DFT results

[r²SCAN+U] LaNi3O6 [#12]: density = 5.59 g/cm³, energy above competing phases = 88 meV/atom